Crystal	Space group	System	Method	Result
CdAgBi	P6$_3$mc	-	PBEsol+SOC	electronic DOS in a window of about ±0.2 eV centered on the Fermi energy 0.328 states/eV per atom
Zr$_2$PtAl$_3$	Cmmm	-	PBEsol	electronic DOS in a window of about ±0.2 eV centered on the Fermi energy 0.614 states/eV per atom; VRH shear modulus G 67.51 GPa; VRH Young's modulus 172.8 GPa; isotropic Poisson ratio (VRH) 0.280; polycrystalline longitudinal elastic wave velocity v$_l$ 5.478 km s⁻¹; transverse sound velocity v$_t$ of the polycrystalline aggregate 3.030 km s⁻¹
WSTe	P-3m1	-	optB88-vdW	electronic DOS in a window of about ±0.2 eV centered on the Fermi energy 0.363 states/eV per atom
Hf$_2$CuIn	P4/mmm	-	LDA	electronic DOS in a window of about ±0.2 eV centered on the Fermi energy 0.666 states/eV per atom; average v$_F$ 3.393 10⁵ m/s
TiPdAu	I4mm	-1.5% biaxial (110) strain at constant perpendicular cell length	MS0	electronic DOS in a window of about ±0.2 eV centered on the Fermi energy 0.392 states/eV per atom; average v$_F$ 4.486 10⁵ m/s; energy difference ΔE with respect to the unstrained lattice 11.24 meV/atom; average in-plane stress (σ$_{xx}$ + σ$_{yy}$)/2 (tensile > 0) -7.835 GPa
WPt5	P-62m	+1% uniaxial strain along [1-100]	r²SCAN+SOC	electronic DOS in a window of about ±0.2 eV centered on the Fermi energy 0.992 states/eV per atom; energy difference ΔE with respect to the unstrained lattice 1.225 meV/atom; uniaxial stress σ (positive in tension) 2.538 GPa
TaW3Mo4	Pmmm	+1.5% biaxial strain in the (100) plane	LAK	electronic DOS in a window of about ±0.2 eV centered on the Fermi energy 0.465 states/eV per atom
NbW$_3$	P4/mmm	-	PBEsol	electronic DOS in a window of about ±0.2 eV centered on the Fermi energy 0.400 states/eV per atom; average v$_F$ 7.915 10⁵ m/s; VRH shear modulus G 127.6 GPa; VRH Young's modulus 333.1 GPa; elastic stiffness constant C$_{11}$ 484.9 GPa; elastic stiffness constant C$_{12}$ 186.8 GPa
MgTaRh2	I4/mmm	-	r2SCAN	electronic DOS in a window of about ±0.2 eV centered on the Fermi energy 0.344 states/eV per atom; average v$_F$ 5.681 10⁵ m/s; free-carrier plasma energy averaged over all directions 4.490 eV; bare in-plane plasma frequency ω$_p$,ab 2.127 eV; c-axis Drude plasma frequency 7.172 eV; direction-averaged ρλ 14.85 10⁻¹⁶ Ω m²
TiMo$_2$RuN$_2$	Imm2	-	r²SCAN+SOC	electronic DOS in a window of about ±0.2 eV centered on the Fermi energy 0.465 states/eV per atom
CrGa	Cmcm	-	WC	electronic DOS in a window of about ±0.2 eV centered on the Fermi energy 0.937 states/eV per atom; average v$_F$ 2.196 10⁵ m/s; degree of spin polarisation around E$_F$ 41.50 %; maximum spin magnetic moment on a single atom 0.757 μ_B
Ba$_3$InO	Pm$\bar{3}$m	-	LDA+U	electronic DOS in a window of about ±0.2 eV centered on the Fermi energy 0.902 states/eV per atom; VRH shear modulus G 18.60 GPa; VRH Young's modulus 48.46 GPa; elastic stiffness constant C$_{11}$ 66.10 GPa; elastic stiffness constant C$_{12}$ 28.38 GPa; elastic stiffness constant C$_{44}$ 18.43 GPa